[mBEEF] HfTiIr2Co2Ga2 [P-4m2], on the lattice of HfMnIr2Co2Ga2: magnetic moment = 0.25 μB/atom
[PBEsol] PdCo2Pt5Ni2 [P2/m], +2% uniaxial strain along [100]: magnetic moment = 0.70 μB/atom
[r2SCAN] Cu7Fe [I4/mmm]: magnetic moment = 0.00 μB/atom
[WC] BaLaMn2S5 [P4/mmm]: magnetic moment = 0.93 μB/atom
[PBEsol] Ru2Pt [P-3m1], at 20 GPa: magnetic moment = 0.35 μB/atom
[SOGGA] alpha-nickel(II) molybdate [C2/m]: magnetic moment = 0.33 μB/atom
[r2SCAN] LaNiO2 [P4/mmm], at 5 GPa: magnetic moment = 0.23 μB/atom
[LAK] KNiCl3 [Pm-3m], on the lattice of KHgCl3: magnetic moment = 0.41 μB/atom